Computed values

* Ag2CuAl [Pmmm]: PBEsol (remark: without LO-TO splitting) highest phonon wavenumber at q = 0 (without LO–TO splitting) 245 cm⁻¹
* K4CdAs2 [R-3m], fixed K4CdP2 cell: M06-2X calculated bandgap 2.91 eV
* In2Al2P3Sb [R3m]: HISS calculated bandgap 1.61 eV
* RbCs2As [Fm-3m]: vdW-DF3-opt1 c44 13.64 GPa, ν_VRH 0.357
* Al4C2SSe [I-4]: LDA harmonic average of the effective mass of holes over crystal directions 0.429 m₀
* Sr3PtO4 [I4/mmm]: rSCAN (remark: doubtful: it includes the strain energy of another functional's geometry) formation energy from the elements -2.34 eV per atom
* Mo3S5Te [P31m]: rVV10 average volume per atom 20.5 Å³/atom
* Sn2Pb3Se6 [C2]: HSE06 average volume per atom 30.5 Å³/atom